amorphous Ga-Zn-O with Ga:Zn = 2:1, Ga atom (bonded to 4 O at 1.85 to 1.87 Å), defect-free quenched configuration #6 / HSE06 on r2SCAN geometries (remark: such values missed their lab check; a learned potential made the glass) / quadrupole coupling C_Q of ⁷¹Ga: 7.0 MHz
amorphous In-Ga-Zn oxide (In:Ga:Zn = 2:3:1), Ga atom (bonded to 5 O; 3.09 Å from the defect) at an O vacancy (charge +2; the missing O was bonded to 2 In and 1 Ga; nearest metals In at 2.1 Å, In at 2.4 Å, Ga at 2.8 Å, Ga at 3.1 Å and Zn at 3.3 Å) / HSE06 on r2SCAN geometries (remark: such values missed their lab check; a learned potential made the glass; includes a lasting rearrangement of the glass) / quadrupole coupling C_Q of ⁷¹Ga: 10.3 MHz
amorphous Ga2O3, Ga atom (bonded to 4 O at 1.78 to 1.89 Å), defect-free, quenched sample 5 / DFT-r2SCAN (remark: such values missed their lab check; a learned potential made the glass) / quadrupole coupling C_Q of ⁷¹Ga: -22.3 MHz / field-gradient asymmetry η: 0.05
amorphous In-Ga-O with In:Ga = 1:5, Ga atom (neighbours O at 1.81, 1.83, 1.84 and 1.86 Å; nearest metal Ga at 3.01 Å; 2.16 Å from the defect) at interstitial H (charge +1; as a hydroxyl; nearest metals Ga at 2.2 Å, Ga at 2.5 Å, In at 2.6 Å, Ga at 2.8 Å and Ga at 3.0 Å) / LAK on r2SCAN geometries (remark: such values missed their lab check; a learned potential made the glass) / quadrupole coupling C_Q of ⁷¹Ga: -13.1 MHz / field-gradient asymmetry η: 0.74